Calculated properties

CaSrTi$_{2}$O$_{6}$ (Fm-3m, #225) by revPBE → computed band gap E$_{g}$ 2.0 eV
PbNbO$_{3}$ (I4/m, #87) by r2SCAN → near-Fermi-level density of states (DOS, window half-width ≈ 0.4 eV) 0.269 states/eV per atom
Ti4Nb2CN (P-3m1) by r2SCAN → near-Fermi-level density of states (DOS, window half-width ≈ 0.2 eV) 0.928 states/eV per atom
Pb5S3Te2 (I4/mmm), +1.5% biaxial strain in the (110) plane by LDA → strain energy 5.651 meV atom⁻¹, mean biaxial stress (tension positive) 2.096 GPa
CSi$_{3}$ (P3m1, #156) by PBEsol → near-Fermi-level density of states (DOS, window half-width ≈ 0.2 eV) 0.251 states/eV per atom, Fermi-surface average of v$_{F}$ 5.561 10⁵ m/s, VRH shear modulus G 56.73 GPa, modulus of elasticity (Hill average) 144.9 GPa, elastic stiffness c11 143.7 GPa, elastic stiffness c12 52.02 GPa
YGaAl$_{2}$O$_{6}$ (R3, #146) by PBE0@PBE → computed band gap E$_{g}$ 6.5 eV
Cd$_{2}$Sn$_{2}$S$_{3}$Se (Cm, #8), at 4 GPa by PBEsol → longest Cd bond length in the first coordination shell 2.761 Å, (V − V$_{0}$)/V$_{0}$ -5.404 %
Zn$_{2}$STe (R3m, #160), +2.25% uniaxial strain along [0001] by PBEsol → average volume per atom 24 A^3/atom